First-principles data

## SrAg3Ga2 [C2/m], (100) slab, 14.8 Å thick film
PET-OMat-S (machine-learned potential) results
surface formation energy: 0.63 J/m^2